Computed values

Q: What does transition-state theory on optB88-vdW//r²SCAN+rVV10 give for the reaction EtOH → OEt* + H* (by O-H scission; EtOH = ethanol) on amorphous Al₂O₃ surface with an OH density of 7.2 nm⁻² (surface cell area 1.11 nm², p = 10 Pa) (remark: r2SCAN+rVV10 missed its lab check on sticking probabilities; one patch of a glass that a learned potential made; the slab has a lower form; with estimated vibrations)?
A: The log10(k/s⁻¹) from the adsorbed state at 250 °C is 8.5.

Task: estimate the transition-state theory on HSE06-D3(BJ)//r²SCAN+rVV10 result for the reaction O-[C4H12NSi]* + Hf(NO3)4 → O-Hf(NO3)3* + [C4H12NSi]NO3 at a full inhibitor layer of bis(dimethylamino)dimethylsilane (bound by SiMe2(NMe2)2 + H* → SiC4H12N* + C2H7N; 2.1 per nm²), less one molecule per cell, on amorphous SiO₂ surface with an OH density of 4.1 nm⁻² (surface cell area 1.45 nm², p = 10 Pa) (remark: not checked against measurements; one patch of a glass that a learned potential made; the reference layer relaxed to a lower form; the slab has a lower form; with estimated vibrations).
Answer: log10(k/s⁻¹) from the adsorbed state at 250 °C -9.9

Task: estimate the transition-state theory on HSE06-D3(BJ)//r²SCAN+rVV10 result for the reaction O-H* + benzaldehyde → O-(benzaldehyde·H)* on amorphous HfO2 with 6.7 OH per nm² (1.19 nm² cell, gas at 10 Pa) (remark: r2SCAN+rVV10 missed its lab check on sticking probabilities; one patch of a glass that a learned potential made; with estimated vibrations).
Answer: log10(k/s⁻¹) from the adsorbed state at 250 °C 0.0

Task: estimate the transition-state theory on optB88-vdW//r²SCAN+rVV10 result for the reaction N-H* + Ge2H6 → N-GeH2(GeH3)* + H2 on amorphous Si₃N₄ with 4.3 NH₂ and 4.3 NH per 100 Å² of surface (surface cell area 1.16 nm², p = 10 Pa) (remark: r2SCAN+rVV10 missed its lab check on sticking probabilities; its edge-sharing tetrahedra may be unusually reactive; one patch of a glass that a learned potential made; the slab has a lower form; with estimated vibrations).
Answer: log10(k/s⁻¹) from the adsorbed state at 250 °C -4.2

Q: What does transition-state theory on optB88-vdW//r²SCAN+rVV10 give for the reaction [C2H5O]* + HfCp(NMe2)3 → NMe2* + [C2H5O]Hf(C5H5)(NMe2)2 (HfCp(NMe2)3 = (cyclopentadienyl)tris(dimethylamido)hafnium) at a full inhibitor layer of ethanol (bound by EtOH → C2H5O* + ½ H2; 6.7 per nm²) on bare W(110) surface (surface cell area 1.48 nm², p = 10 Pa) (remark: not checked against measurements; an inhibitor lifts off the surface, over an unknown barrier; from a constrained structure, not a true saddle; with estimated vibrations)?
A: The log10(k/s⁻¹) from the adsorbed state at 250 °C is -37.1.

Task: estimate the transition-state theory on rev-vdW-DF2//r²SCAN+rVV10 result for the reaction Mo(NMe2)4 → Mo(NMe2)3* + NMe2* (Mo(NMe2)4 = tetrakis(dimethylamido)molybdenum) at a full inhibitor layer of acetylacetone (enol) (bound by Hacac → C5H7O2* + ½ H2; 3.3 per nm²) on bare Mo(110) surface (surface cell area 1.54 nm², p = 10 Pa) (remark: not checked against measurements; from a constrained structure, not a true saddle; the inhibitors move aside, over an unknown barrier; with estimated vibrations).
Answer: log10(k/s⁻¹) from the adsorbed state at 250 °C -39.5

Q: What does transition-state theory on optB88-vdW//r²SCAN+rVV10 give for the reaction [C5H6O2]H* + Ti(NMe2)4 → [C5H6O2]Ti(NMe2)3* + HNMe2 (Ti(NMe2)4 = tetrakis(dimethylamido)titanium) at a full inhibitor layer of acetylacetone (enol) (bound by Hacac → C5H7O2* + ½ H2; 2.5 per nm²), less one molecule per cell, on bare Ru(0001) surface (surface cell area 1.57 nm², p = 10 Pa) (remark: not checked against measurements; with estimated vibrations)?
A: The log10(k/s⁻¹) from the adsorbed state at 250 °C is 10.4, the log10 of the back-reaction rate constant in s⁻¹ at 250 °C is 9.0 and the log10 of the fraction of impinging molecules that react at 250 °C is -0.1.

Q: What does transition-state theory on rev-vdW-DF2//r²SCAN+rVV10 give for the reaction [C4H9S]* + MoF6 → F* + [C4H9S]MoF5 at a full inhibitor layer of butanethiol (bound by BuSH → C4H9S* + ½ H2; 5.6 per nm²), less one molecule per cell, on bare TiN(100) (1.78 nm² cell, gas at 10 Pa) (remark: not checked against measurements; from a constrained structure, not a true saddle; the adsorbed precursor is ionized, so this holds only at about one per cell; the products lie above the transition state; the reference layer relaxed to a lower form; the top may be a constrained point on the way into the layer; with estimated vibrations)?
A: The log10(k/s⁻¹) from the adsorbed state at 400 °C is 10.4.